Calculated properties

RPBE+D4 gives C diffusion along the coherent interface of Cu(111) with two sheets of h-BN (coincidence-site match of 1:1 surface cells, θ = 0°, BN strain 0.7%, 0.7%) (remark: the same calculation in r2SCAN missed its lab check; an idealized interface) an interstitial C migration energy along [-101] of 0.22 eV and an interstitial C migration energy along [1-21] of 0.22 eV.